[HSE06 hybrid DFT] CaMg₂Cu₂ (110) (space group Cmc2₁, No. 36), 8.1 Å film: density of states within about 0.2 eV of the Fermi level = 0.448 states/eV per atom
[HSE06 hybrid DFT] SrGa₂O₄ (space group I4̄2d, No. 122): calculated widest gap near the Fermi level = 4.625 eV, calculated gap between filled and empty levels = 4.625 eV; vs observed: SrGa2O4 (phase not stated): optical gap = 4.7 eV (optical absorption)